Formula & Symmetry & Case & Method & Remark & Result \\
\hline
Ni1 Rh5 & P4/mmm & - & BEEF-vdW & - & computed energy gap 0.0 eV \\
Co1 Cu1 Ni1 Ti1 & - & (110)-oriented slab, thickness ≈ 8 Å, Mo substituted for the outermost Cu & HISS & - & computed energy gap 0.0 eV \\
Ni2 Ru5 & R-3m & (11-20) surface plane, slab thickness = 5.3 Å & DFT (PBEsol) & - & workfunction 4.6 eV \\
As1 Bi5 Y6 & C2/m & - & SevenNet-l3i5 (machine-learned potential) & - & formation energy from the elements -1.0 eV per atom \\
Mg1 Pb2 S1 Se2 & P3m1 & - & r²SCAN+rVV10+SOC & - & m_e* 0.30 m_0 \\
Y8CN3 & R-3m & neutral C vacancy, 48-atom cell & optB88-vdW & - & electronic density of states near the Fermi level (within about 0.4 eV) 0.855 states/eV per atom \\
Sb1 Sc2 Te1 & P63/mmc & (11-20) surface plane, slab thickness = 8.2 Å & DFT (PBEsol) & - & specific surface energy 1.0 J m-2 \\
Ag3 Sb1 Se3 & R-3 & neutral antisite Se on the Sb sublattice (Se_Sb), 28-site supercell, all Δμ = 0 relative to the elemental phases & hybrid DFT (HSE06) & doubtful: it includes the strain energy of another functional's geometry & defect formation enthalpy ΔH_f 2.3 eV \\
Co3 Fe2 Pt4 & C2/m & (0 0 1) surface plane, slab thickness = 15.0 Å & DFT-LDA & - & magnetic moment 1.4 Bohr magnetons per atom \\
Au2 Pd6 Pt1 & C2/m & (0 0 1) surface plane, slab thickness = 15.8 Å & hybrid DFT (HSE06) & doubtful: it includes the strain energy of another functional's geometry & specific surface energy 1.5 J m-2 \\
ordered In0.5Ga0.5P0.5Sb0.5 & I212121 & - & HISS & - & computed maximum gap around the Fermi energy 1.471 eV; computed energy gap between occupied and unoccupied states 1.471 eV \\
BaInAlTe4 & P4/nbm & (101) surface, 8.1 Å film & HISS+SOC & - & computed minimum vertical band gap 2.163 eV \\
C1 Ge2 Si5 & Amm2 & O substitutional on C (O_C), sublattice concentration 1/4 & DFT-LDA & - & electronic density of states near the Fermi level (within about 0.4 eV) 0.193 states/eV per atom \\
Ir5 Nb2 Ta2 & Immm & - & DFT-LDA & doubtful: it includes the strain energy of another functional's geometry & Ta4Ir5–Nb4Ir5 mixing energy (I4/mmm endmembers as reference) 1.073 meV atom⁻¹ \\
Nb1 Sn1 Ta1 & I4mm & neutral vacancy on the Ta sublattice (V_Ta), cell size N_atoms = 27 & r²SCAN+SOC & - & electronic density of states near the Fermi level (within about 0.4 eV) 0.536 states/eV per atom \\
Ba3 Hf2 O9 Zr1 & P-3m1 & Bi substitutional on Hf (Bi_Hf), sublattice concentration 1/6 & DFT (r2SCAN) & - & energy of substitution 9.2 eV \\